Computed values

[HSE06-D3(BJ)//r2SCAN+rVV10] H-covered InP(001), 2×2 reconstructed, neutral Se atom on P's site, one H on each dimer, 1.39 nm² cell (remark: r2SCAN+rVV10 missed its lab check; the dopant has lost some of that site's bonds): segregation energy from the ninth atomic layer to the top atomic layer (a threefold site next to one anion) (negative if favourable) = -0.70 eV